Calculated properties

| compound | symmetry | case | method | volume [Å^3/atom] |
|---|---|---|---|---|
| tetragonal CuO₆Pb₂Tl₂ | I4/mmm, #139 | at a pressure of 7.5 GPa | GGA-PBE | 14.4 |